Crystal & System & Functional & Remark & Result \\
\hline
amorphous InGaZnO4 with 6.9 OH groups/nm² & surface Zn atom (bonded to 4 O; 2.6 Å below the adsorbate-free surface's top heavy atom; one of 2 alike) beside reacted SiMe3Cl (split into C3H9Si (on O) and Cl (on In)), coverage 0.86 per nm² & r²SCAN+rVV10 & one small patch, and a learned potential made the glass; the surface is metastable, as it has a lower form; other products may be lower & minimum Zn–O bond length 1.88 angstrom; longest Zn–O bond 2.00 angstrom \\
hydroxylated (0001) surface of wurtzite ZnO with 5.6 bridging OH groups per nm² & surface Zn atom (bonded to 3 O, and to N of the adsorbate; 1.1 Å below the adsorbate-free surface's top heavy atom) beside the adsorbed product of the step O-H* + Zr(NMe2)4 → O-Zr(NMe2)3* + HNMe2, coverage 0.92 per nm² & r²SCAN+rVV10 & the slab has an unscreened polarization field; the product may have lower forms & minimum Zn–O bond length 1.98 angstrom; longest Zn–O bond 2.03 angstrom; zinc–nitrogen bond distance to the adsorbate 2.02 angstrom \\